CuYP2Se6 monolayer with the CuInP2S6 prototype structure, P↑, relaxed from a polar initial configuration by GGA-PBEsol (remark: the same calculation in r2SCAN+rVV10 missed its lab check; another form is lower than the polar one) -> mobile-ion displacement above the layer middle 1.084 Å